a mean-field microkinetic model on RPBE//rev-vdW-DF2 (worse than guessing on published processes) run on thermal ALD of Ru on Ru(10-15) using Ru(dmbd)(CO)3 and HCOOH, doses: 10 Pa for 2 s then 100 Pa for 10 s, with 5 s purges, dmbd: 2,3-dimethylbutadiene (remark: this model missed its lab check; every site acts as a step edge in the model; the model has no sink for the precursor's carbon, so any that stays limits growth; near this end, growth that counts as self-limited may still rise with the dose) finished: bottom of the ALD process temperature window, scan of 50–400 °C = 150 °C
a mean-field microkinetic model on RPBE//rev-vdW-DF2 (worse than guessing on published processes) run on deposition of rhodium on Rh(111) by thermal ALD cycles of Rh(CF3COCHCOCF3)(CO)2/CH3CH2I/H2, doses: 10 Pa for 2 s then 100 Pa for 10 s then 100 Pa for 10 s, with 5 s purges, hfac: hexafluoroacetylacetonate (remark: this model missed its lab check; the model has no sink for the precursor's carbon, so any that stays limits growth; the window has gaps; near this end, the cycles swing, perhaps falsely, and their mean is taken) finished: bottom of the ALD process temperature window, scan of 50–400 °C = 300 °C